According to DFT-HSE06, the Fe-Co-Ga compound Fe₃Co₃Ga₂ (Pmmm) has a ΔEf of -0.27 eV/atom.